First-principles data

Al(001) contact on Ge(001) with interfacial Ge replaced by B (sheet concentration of 1.55×10¹⁴ atoms/cm²) was studied in DFT (r2SCAN) (remark: the Fermi level reaches a band edge; an idealized interface; this method failed its lab check), where its change in electron barrier height upon doping equals 0.20 eV.
Within DFT (r2SCAN), ZrRu2 on 3C-SiC(110) is found to have an interface energy per unit area of 1.70 J/m².
Y5Si3 deposited on Si (111), with interfacial Li was studied in DFT (r2SCAN), where its interface energy per unit area equals 0.16 J/m².
Within DFT (r2SCAN), YRh2 deposited on AlGaN2 (10-10) is found to have an interface energy per unit area of 0.91 J/m².
Within r2SCAN+rVV10, cubic CdTe (100)/orthorhombic YCuS2 (100) is found to have a separation work of 0.61 J/m², a minimum interfacial distance of 2.59 angstrom and an interfacial dipole energy of 0.65 eV.
Lu deposited on 4H-SiC (000-1) was studied in r2SCAN with HSE06 band edges (remark: this method failed its lab check), where its electron barrier height equals 1.44 eV and its hole barrier height equals 1.69 eV.
ErSi deposited on Si (001), with interfacial Ga was studied in r2SCAN with HSE06 band edges (remark: this method failed its lab check; 4f levels left out), where its electron barrier height equals 0.52 eV and its hole barrier height equals 0.60 eV.
Within HSE06 with spin–orbit coupling, the interface of InAlP (In content 18.75%) with GaP, pseudomorphic on GaP(110) is found to have a band offset CBM(GaP) − CBM(In0.1875Al0.8125P) of 0.558 eV, a band offset VBM(In0.1875Al0.8125P) − VBM(GaP) of -0.315 eV, a calculated bandgap of In0.1875Al0.8125P of 1.975 eV and a calculated bandgap of GaP of 2.218 eV.